the gas-phase dissociative ionization e⁻ + CHBrI2 → CHBrI⁺ + I + 2 e⁻; CCSD(T)//ωB97X-D3(BJ); thermochemical threshold at 0 K 9.78 eV